formula, symmetry, system, functional, remark, result
K₂CdBr₃Cl, Cm, -, r2SCAN meta-GGA, -, highest zone-center phonon frequency of the computed cell 217.4 cm⁻¹; formation energy referenced to the C2/m phases of K₂CdBr₄ and K₂CdCl₄ 4.539 meV per atom
Sr₂SeH₂, I4/mmm, -, BEEF-vdW, -, mean atomic volume 21.0 Å^3/atom
Cu2SiO4, I-42d, +0.8% biaxial strain in the (001) plane, HSE03, doubtful, theoretical band gap 2.25 eV
Ti3S2Se4, P3m1, +1% biaxial strain in the (0001) plane, BEEF-vdW, -, mean density of states in a window of roughly ±0.2 eV centred on E_F 0.278 states/eV per atom; strain energy E_s 1.375 meV per atom; ⟨σ_∥⟩ (tension positive) 1.151 GPa
Pt6AuMn, Fm-3m, -, SCAN, not the ground state; doubtful, mean density of states in a window of roughly ±0.2 eV centred on E_F 0.831 states/eV per atom
Bi2Te2O7, C2/m, "+2% uniaxial strain along [100], other dimensions held", HSE06 hybrid DFT, -, theoretical band gap 3.70 eV
CoCu₂In₂, P3m1, 16 GPa, BLYP, -, mean density of states in a window of roughly ±0.2 eV centred on E_F 0.684 states/eV per atom; highest spin moment of any atom 0.000 Bohr magnetons
NaAgAl₂S₄, I-4, -, r2SCAN+D3(BJ), -, mean atomic volume 21.5 Å^3/atom
MgLa₂ZrO₆, C2/m, -, r2SCAN meta-GGA, -, avg. NN distance at the Zr site (6 neighbors) 2.088 angstrom
Mg₂LiGaS₄, I-42m, -, PBE0, -, theoretical band gap 5.07 eV
Hg₂AsI₂, P-1, 4 GPa, r2SCAN+D3(BJ), -, longest I bond length in the first coordination shell 2.754 angstrom; volume change -14.00 %
PbGe₂Br₆, C2/m, -, r2SCAN meta-GGA, -, m_e* 0.98 m0